compound & symmetry & theory & result & experiment \\
\hline
W2MoSe4S2 & P3m1 & r2SCAN+D4 & minimum eigenvalue of the hole effective-mass tensor 0.50 mₑ; splitting between the top two valence bands at the VBM 0.21 eV; average in-plane mh* 0.50 mₑ & - \\
ZnCN2 (zinc cyanamide) & I-4m2 & a calculation of effective masses (r2SCAN on HSE06's structure, without spin-orbit coupling) & minimum eigenvalue of the hole effective-mass tensor 0.53 mₑ; maximum eigenvalue of the hole effective-mass tensor 1.43 mₑ; splitting between the top two valence bands at the VBM 0.00 eV; r2SCAN minimum direct CB1–CB2 splitting near the CBM 3.26 eV; closest approach in energy of the top valence band to the next lower band around the VBM 0.00 eV & - \\
BeGeN2 & Pm & a calculation of effective masses (r2SCAN on HSE06's structure, without spin-orbit coupling) & minimum eigenvalue of the hole effective-mass tensor 0.58 mₑ; maximum eigenvalue of the hole effective-mass tensor 1.98 mₑ; splitting between the top two valence bands at the VBM 0.10 eV; minimum energy separation to the next conduction band for states near the CBM 0.73 eV; closest approach in energy of the top valence band to the next lower band around the VBM 0.04 eV & - \\
xenotime-type lutetium arsenate & - & a calculation of effective masses (r2SCAN on HSE06's structure, without spin-orbit coupling) & minimum eigenvalue of the hole effective-mass tensor 2.88 mₑ; maximum eigenvalue of the hole effective-mass tensor 5.30 mₑ; splitting between the top two valence bands at the VBM 0.24 eV; minimum energy separation to the next conduction band for states near the CBM 2.06 eV; closest approach in energy of the top valence band to the next lower band around the VBM 0.00 eV & - \\
ZnSnTeO6 & P312 & a calculation of effective masses (r2SCAN on HSE06's structure, without spin-orbit coupling) & minimum eigenvalue of the hole effective-mass tensor 1.54 mₑ; maximum eigenvalue of the hole effective-mass tensor 15.1 mₑ; splitting between the top two valence bands at the VBM 0.37 eV; minimum energy separation to the next conduction band for states near the CBM 4.28 eV; closest approach in energy of the top valence band to the next lower band around the VBM 0.12 eV & - \\
MgZn2As2 & P-3m1 & a calculation of effective masses (r2SCAN on HSE06's structure, without spin-orbit coupling) & minimum eigenvalue of the hole effective-mass tensor 0.77 mₑ; maximum eigenvalue of the hole effective-mass tensor 0.82 mₑ; splitting between the top two valence bands at the VBM 0.00 eV; minimum energy separation to the next conduction band for states near the CBM 1.23 eV; closest approach in energy of the top valence band to the next lower band around the VBM 0.00 eV; direction-averaged effective mass of electrons or holes, whichever is heavier (r2SCAN) 0.80 mₑ & - \\
Zn2SeBr2 & Cmc21 & a calculation of effective masses (r2SCAN on HSE06+D3's structure, without spin-orbit coupling) & minimum eigenvalue of the hole effective-mass tensor 0.29 mₑ; splitting between the top two valence bands at the VBM 0.33 eV; minimum energy separation to the next conduction band for states near the CBM 0.84 eV; closest approach in energy of the top valence band to the next lower band around the VBM 0.26 eV & - \\
LiGaN & P-3m1 & a calculation of effective masses (r2SCAN on HSE06's structure, without spin-orbit coupling) & minimum eigenvalue of the hole effective-mass tensor 0.21 mₑ; maximum eigenvalue of the hole effective-mass tensor 7.70 mₑ; splitting between the top two valence bands at the VBM 0.89 eV; minimum energy separation to the next conduction band for states near the CBM 2.93 eV; closest approach in energy of the top valence band to the next lower band around the VBM 0.80 eV & - \\
YSBr & Pmmn & a calculation of effective masses (r2SCAN on HSE06+D3's structure, without spin-orbit coupling) & minimum eigenvalue of the hole effective-mass tensor 0.25 mₑ; maximum eigenvalue of the hole effective-mass tensor 17.71 mₑ; splitting between the top two valence bands at the VBM 0.10 eV; minimum energy separation to the next conduction band for states near the CBM 0.17 eV; closest approach in energy of the top valence band to the next lower band around the VBM 0.05 eV & - \\
NaNbSe2 & P63/mmc & a calculation of effective masses (r2SCAN on HSE06's structure, without spin-orbit coupling) & minimum eigenvalue of the hole effective-mass tensor 0.51 mₑ; maximum eigenvalue of the hole effective-mass tensor 0.93 mₑ; splitting between the top two valence bands at the VBM 0.90 eV; minimum energy separation to the next conduction band for states near the CBM 0.59 eV; closest approach in energy of the top valence band to the next lower band around the VBM 0.57 eV; direction-averaged effective mass of electrons or holes, whichever is heavier (r2SCAN) 0.73 mₑ & - \\
RbScO2 & R-3m & a calculation of effective masses (r2SCAN on HSE06's structure, without spin-orbit coupling) & minimum eigenvalue of the hole effective-mass tensor 1.81 mₑ; maximum eigenvalue of the hole effective-mass tensor 2.53 mₑ; splitting between the top two valence bands at the VBM 0.00 eV; minimum energy separation to the next conduction band for states near the CBM 2.06 eV; closest approach in energy of the top valence band to the next lower band around the VBM 0.00 eV & - \\
Hg2SeBr2 & I-4m2 & a calculation of effective masses (r2SCAN on HSE06+D3's structure, without spin-orbit coupling) & minimum eigenvalue of the hole effective-mass tensor 0.72 mₑ; maximum eigenvalue of the hole effective-mass tensor 1.41 mₑ; splitting between the top two valence bands at the VBM 0.00 eV; minimum energy separation to the next conduction band for states near the CBM 2.73 eV; closest approach in energy of the top valence band to the next lower band around the VBM 0.00 eV & - \\
CaSnI4 & Pmm2 & a calculation of effective masses (r2SCAN on HSE06+D3's structure, without spin-orbit coupling) & minimum eigenvalue of the hole effective-mass tensor 0.34 mₑ; maximum eigenvalue of the hole effective-mass tensor 0.89 mₑ; splitting between the top two valence bands at the VBM 1.04 eV; minimum energy separation to the next conduction band for states near the CBM 1.26 eV; closest approach in energy of the top valence band to the next lower band around the VBM 0.88 eV; energy separation between the CBM and the opposite-spin conduction band edge 0.00 eV & - \\
Cd6PtO8 & Fm-3m & a calculation of effective masses (r2SCAN on HSE06's structure, without spin-orbit coupling) & minimum eigenvalue of the hole effective-mass tensor 1.35 mₑ; maximum eigenvalue of the hole effective-mass tensor 1.35 mₑ; splitting between the top two valence bands at the VBM 0.00 eV; minimum energy separation to the next conduction band for states near the CBM 3.12 eV; closest approach in energy of the top valence band to the next lower band around the VBM 0.00 eV; direction-averaged effective mass of electrons or holes, whichever is heavier (r2SCAN) 1.35 mₑ & - \\
Cu4CdSeI4 & I-4m2 & a calculation of effective masses (r2SCAN on HSE06+D3's structure, without spin-orbit coupling) & minimum eigenvalue of the hole effective-mass tensor 0.63 mₑ; maximum eigenvalue of the hole effective-mass tensor 39.39 mₑ; splitting between the top two valence bands at the VBM 0.00 eV; minimum energy separation to the next conduction band for states near the CBM 0.96 eV; closest approach in energy of the top valence band to the next lower band around the VBM 0.00 eV & - \\
Hf2N2S & P-3m1 & a calculation of effective masses (r2SCAN on HSE06's structure, without spin-orbit coupling) & minimum eigenvalue of the hole effective-mass tensor 0.35 mₑ; maximum eigenvalue of the hole effective-mass tensor 0.59 mₑ; splitting between the top two valence bands at the VBM 0.99 eV; minimum energy separation to the next conduction band for states near the CBM 2.07 eV; closest approach in energy of the top valence band to the next lower band around the VBM 0.88 eV; direction-averaged effective mass of electrons or holes, whichever is heavier (r2SCAN) 0.48 mₑ & - \\
InGa2N3 & Cmc21 & a calculation of effective masses (r2SCAN on HSE06's structure, without spin-orbit coupling) & minimum eigenvalue of the hole effective-mass tensor 1.42 mₑ; maximum eigenvalue of the hole effective-mass tensor 1.77 mₑ; splitting between the top two valence bands at the VBM 0.00 eV; r2SCAN minimum direct CB1–CB2 splitting near the CBM 2.60 eV; closest approach in energy of the top valence band to the next lower band around the VBM 0.00 eV & - \\
InAlSe3 & Cmc21 & a calculation of effective masses (r2SCAN on HSE06+D3's structure, without spin-orbit coupling) & minimum eigenvalue of the hole effective-mass tensor 0.45 mₑ; maximum eigenvalue of the hole effective-mass tensor 2.26 mₑ; splitting between the top two valence bands at the VBM 0.46 eV; minimum energy separation to the next conduction band for states near the CBM 0.92 eV; closest approach in energy of the top valence band to the next lower band around the VBM 0.08 eV; energy separation between the CBM and the opposite-spin conduction band edge 0.00 eV & - \\
ordered InSe0.5S0.5 & R3m & r2SCAN meta-GGA & minimum eigenvalue of the hole effective-mass tensor 0.13 mₑ; maximum eigenvalue of the hole effective-mass tensor 1.85 mₑ; splitting between the top two valence bands at the VBM 0.97 eV; minimum energy separation to the next conduction band for states near the CBM 1.84 eV; smallest r²SCAN direct gap between the top two valence bands near the band edge 0.87 eV & - \\
SrSnO3 (strontium stannate) & Imma & a calculation of effective masses (r2SCAN on HSE06's structure, without spin-orbit coupling) & minimum eigenvalue of the hole effective-mass tensor 1.40 mₑ; maximum eigenvalue of the hole effective-mass tensor 2.89 mₑ; splitting between the top two valence bands at the VBM 0.54 eV; minimum energy separation to the next conduction band for states near the CBM 3.74 eV; closest approach in energy of the top valence band to the next lower band around the VBM 0.15 eV & - \\
SbAsOS2 & P21/c & r2SCAN meta-GGA & minimum eigenvalue of the hole effective-mass tensor 0.76 mₑ; maximum eigenvalue of the hole effective-mass tensor 7.73 mₑ; density of states effective mass of holes mdh 2.61 mₑ; splitting between the top two valence bands at the VBM 0.00 eV; closest approach in energy of the top valence band to the next lower band around the VBM 0.00 eV; absolute VBM offset between spin channels 0.00 eV & - \\
K2RhInH6 & R3m & a calculation of effective masses (r2SCAN on HSE06's structure, without spin-orbit coupling) & minimum eigenvalue of the hole effective-mass tensor 2.31 mₑ; maximum eigenvalue of the hole effective-mass tensor 3.60 mₑ; splitting between the top two valence bands at the VBM 1.22 eV; minimum energy separation to the next conduction band for states near the CBM 1.89 eV; closest approach in energy of the top valence band to the next lower band around the VBM 1.11 eV; energy separation between the CBM and the opposite-spin conduction band edge 0.00 eV & - \\
Cu9Ga13S24 & P-4 & a calculation of effective masses (r2SCAN on HSE06+D3's structure, without spin-orbit coupling) & minimum eigenvalue of the hole effective-mass tensor 0.84 mₑ; splitting between the top two valence bands at the VBM 0.00 eV; minimum energy separation to the next conduction band for states near the CBM 0.19 eV; closest approach in energy of the top valence band to the next lower band around the VBM 0.00 eV; energy separation between the CBM and the opposite-spin conduction band edge 0.00 eV; absolute VBM offset between spin channels 0.00 eV & - \\
PtGeS3 & Pmma & a calculation of effective masses (r2SCAN on HSE06+D3's structure, without spin-orbit coupling) & minimum eigenvalue of the hole effective-mass tensor 0.33 mₑ; maximum eigenvalue of the hole effective-mass tensor 1.31 mₑ; splitting between the top two valence bands at the VBM 0.74 eV; minimum energy separation to the next conduction band for states near the CBM 0.94 eV; closest approach in energy of the top valence band to the next lower band around the VBM 0.61 eV; energy separation between the CBM and the opposite-spin conduction band edge 0.00 eV & - \\
sphalerite (zinc sulphide) & - & a calculation of effective masses (r2SCAN on HSE06's structure, without spin-orbit coupling) & minimum eigenvalue of the hole effective-mass tensor 0.78 mₑ; maximum eigenvalue of the hole effective-mass tensor 0.78 mₑ; splitting between the top two valence bands at the VBM 0.00 eV; minimum energy separation to the next conduction band for states near the CBM 4.11 eV; closest approach in energy of the top valence band to the next lower band around the VBM 0.00 eV & hole mass 0.59 m_e (zincblende, 300 K) \\
SrSb2O6 (strontium metaantimonate) & R32 & a calculation of effective masses (r2SCAN on HSE06's structure, without spin-orbit coupling) & minimum eigenvalue of the hole effective-mass tensor 1.94 mₑ; maximum eigenvalue of the hole effective-mass tensor 2.14 mₑ; splitting between the top two valence bands at the VBM 0.93 eV; minimum energy separation to the next conduction band for states near the CBM 5.00 eV; closest approach in energy of the top valence band to the next lower band around the VBM 0.00 eV & - \\
ordered LiMg0.5Zn0.5Sb & Pmc21 & a calculation of effective masses (r2SCAN on HSE06's structure, without spin-orbit coupling) & minimum eigenvalue of the hole effective-mass tensor 0.10 mₑ; maximum eigenvalue of the hole effective-mass tensor 1.12 mₑ; splitting between the top two valence bands at the VBM 0.31 eV; minimum energy separation to the next conduction band for states near the CBM 0.17 eV; closest approach in energy of the top valence band to the next lower band around the VBM 0.23 eV; direction-averaged effective mass of electrons or holes, whichever is heavier (r2SCAN) 0.25 mₑ & - \\
ZnAlSbSe & Pmn21 & a calculation of effective masses (r2SCAN on HSE06's structure, without spin-orbit coupling) & minimum eigenvalue of the hole effective-mass tensor 0.13 mₑ; maximum eigenvalue of the hole effective-mass tensor 1.87 mₑ; splitting between the top two valence bands at the VBM 0.48 eV; minimum energy separation to the next conduction band for states near the CBM 0.35 eV; closest approach in energy of the top valence band to the next lower band around the VBM 0.40 eV; direction-averaged effective mass of electrons or holes, whichever is heavier (r2SCAN) 0.31 mₑ & - \\
Sr3PbSe2S2 & I4/mmm & a calculation of effective masses (r2SCAN on HSE06's structure, without spin-orbit coupling) & minimum eigenvalue of the hole effective-mass tensor 0.17 mₑ; splitting between the top two valence bands at the VBM 1.02 eV; minimum energy separation to the next conduction band for states near the CBM 0.04 eV; closest approach in energy of the top valence band to the next lower band around the VBM 0.94 eV; energy separation between the CBM and the opposite-spin conduction band edge 0.00 eV; absolute VBM offset between spin channels 0.00 eV & - \\
Ba2SrAsN & Ama2 & a calculation of effective masses (r2SCAN on HSE06's structure, without spin-orbit coupling) & minimum eigenvalue of the hole effective-mass tensor 0.20 mₑ; maximum eigenvalue of the hole effective-mass tensor 0.68 mₑ; splitting between the top two valence bands at the VBM 0.20 eV; minimum energy separation to the next conduction band for states near the CBM 0.17 eV; closest approach in energy of the top valence band to the next lower band around the VBM 0.12 eV; direction-averaged effective mass of electrons or holes, whichever is heavier (r2SCAN) 0.49 mₑ & - \\
LaFe3O6 & C2/m & r2SCAN+U & minimum eigenvalue of the hole effective-mass tensor 2.41 mₑ; splitting between the top two valence bands at the VBM 0.00 eV & - \\
InBr (indium(I) bromide) & Cmcm & a calculation of effective masses (r2SCAN on HSE06+D3's structure, without spin-orbit coupling) & minimum eigenvalue of the hole effective-mass tensor 0.15 mₑ; maximum eigenvalue of the hole effective-mass tensor 0.93 mₑ; density of states effective mass of holes mdh 0.54 mₑ; splitting between the top two valence bands at the VBM 1.58 eV; closest approach in energy of the top valence band to the next lower band around the VBM 1.37 eV & - \\